First-principles data

| formula | symmetry | theory | energy of mixing ΔE_mix (reference states: PtPd4Ag4 and PtPd4Au4, both in space group I4/mmm) [meV atom⁻¹] |
|---|---|---|---|
| orthorhombic PtPd4Ag3Au | Imm2 | EAM (force field) | -5.195 |